Computed values

Cu Σ5(210) GB with a vacancy at its small-volume site (2× supercell); r2SCAN; segregation energy per defect -1.04 eV; EGB 1.08 J m-2; excess volume ΔV/A 0.302 Å; RA 0.175 fΩ m²
W Σ7(123) GB + O_W (roomy site); PET-MAD (a learned potential, grain ang: 16, relaxed ang: 12); segregation energy per defect -3.75 eV; excess volume ΔV/A 0.574 Å
C-doped Cu Σ11(113) grain boundary (interstitial site 1, 2-fold cell); r²SCAN (VASP, on a learned potential's structure, mesh ang: 32); segregation energy per defect -0.862 eV
Σ = 19 (331) boundary in rhodium with sulfur occupying interstice 1 and nitrogen substituting for the large-volume boundary atom; r2SCAN; segregation energy per defect -0.972 eV; EGB -0.715 J m-2; excess volume ΔV/A 1.60 Å; RA 0.6889 fΩ m²
B-doped Ir Σ3(112) grain boundary (interstitial site 1); r2SCAN; segregation energy per defect -1.41 eV; EGB -0.295 J m-2; excess volume ΔV/A 0.435 Å; RA 0.5139 fΩ m²
Σ5(210) grain boundary in Rh with S in hole 1 and B in hole 2 and H in hole 3; PET-MAD (a learned potential); segregation energy per defect -0.537 eV; EGB -0.225 J m-2; excess volume ΔV/A 1.67 Å
Σ13(320) grain boundary in tungsten with boron segregated to interstitial site 1; r2SCAN; segregation energy per defect -4.02 eV; excess volume ΔV/A 0.369 Å; RA 1.205 fΩ m²
a Σ11(113) grain boundary in Ir with H in hole 1 and H in hole 2 and O for its roomy atom and Si for its tight atom, in a 2-fold cell; LDA (Quantum ESPRESSO, on a learned potential's structure); segregation energy per defect -0.528 eV; EGB -0.742 J m-2
a Σ3(112) grain boundary in Mo with S in hole 2 and S for its roomy atom, in a 3-fold cell; r2SCAN; segregation energy per defect -0.953 eV; EGB -0.157 J m-2; excess volume ΔV/A 0.763 Å; RA 1.054 fΩ m²
S-doped Σ5(210) GB of Co with the dopant at interstitial site 1 and the small-volume Co site vacant; PET-OMATPES (a learned potential); segregation energy per defect -2.00 eV; EGB -0.972 J m-2; excess volume ΔV/A 0.799 Å
a Σ27(115) grain boundary in Ir, second form, with Si in hole 1; PET-MAD (a learned potential); segregation energy per defect -1.16 eV; EGB 0.549 J m-2; excess volume ΔV/A 0.711 Å
S-doped Cu Σ11(113) grain boundary (interstitial site 1, 2-fold cell); PET-MAD (a learned potential); segregation energy per defect 0.0476 eV; excess volume ΔV/A 0.997 Å